Computed values

According to LDA, ordered Sn0.25Ge0.75Se [No. 8] has a heat of formation of -0.3 eV/atom. According to LDA, ordered Hg0.5Zn0.5S [No. 166] has a heat of formation of -0.4 eV/atom. At the PBEsol level, Na6CO [No. 187] shows a heat of formation of 0.1 eV/atom. According to r2SCAN+D4, SrBiS2F [P4/nmm] (remark: doubtful: it includes the strain energy of another functional's geometry) has a heat of formation of -2.1 eV/atom. At the r2SCAN level, mercuric sulfate [No. 216] shows a heat of formation of -0.9 eV/atom. Experiment gives HgSO4 (Pmn21) a formation enthalpy of -707.5 kJ/mol (298 K). According to PET-OMAD-S (machine-learned potential), Cd3MgS2Se2 [No. 156] has a heat of formation of -0.8 eV/atom. At the r2SCAN level, Y4As2O3 [No. 187] shows a heat of formation of -2.6 eV/atom. At the LDA level, ZnSnO2 [No. 99] (remark: doubtful: it includes the strain energy of another functional's geometry) shows a heat of formation of -1.4 eV/atom. At the optB88-vdW level, PtMo [No. 164] (remark: doubtful: it includes the strain energy of another functional's geometry) shows a heat of formation of 0.1 eV/atom. According to PET-MAD-S 1.6 (machine-learned potential), a 2D slab of Bi3SbSe6 has a heat of formation of -0.4 eV/atom. According to PET-OMAD-S+D3(BJ) (machine-learned potential), In3GaSe3S [P3m1] has a heat of formation of -0.5 eV/atom. According to WC, Ni3Pt [No. 65] (remark: doubtful: it includes the strain energy of another functional's geometry) has a heat of formation of 0.0 eV/atom. According to PBE, ordered Hf0.75Ti0.25O2 [No. 115] has a heat of formation of -3.2 eV/atom. According to PBE+U, CrLiRb2F6 [No. 225] has a heat of formation of -3.1 eV/atom. At the PET-OMAD-S (machine-learned potential) level, Ir3AgPt [No. 160] shows a heat of formation of 0.2 eV/atom. According to PET-OMat-S+D3(BJ) (machine-learned potential), Ga4As3P [P-43m] has a heat of formation of -0.3 eV/atom. According to PBE, Hf2GaLiO6 [No. 25] (remark: doubtful: it includes the strain energy of another functional's geometry) has a heat of formation of -2.5 eV/atom. According to r2SCAN, Mo2WSi6 [No. 21] has a heat of formation of -0.4 eV/atom. According to MS2, HfAl2CaO6 [No. 123] (remark: doubtful: it includes the strain energy of another functional's geometry) has a heat of formation of -3.0 eV/atom. At the vdW-DF-cx level, LiCr3O8 [Pnnm] (remark: not the ground state; doubtful: it includes the strain energy of another functional's geometry) shows a heat of formation of -2.1 eV/atom. At the PBE level, Ru4C [No. 221] shows a heat of formation of 0.4 eV/atom. According to PBEsol, CaBi3 [Pm-3m] has a heat of formation of -0.4 eV/atom. According to PBE, SnMnCaO4 [No. 74] has a heat of formation of -2.0 eV/atom. At the PBE level, ordered Al0.4Ga0.6P [No. 119] shows a heat of formation of -0.5 eV/atom.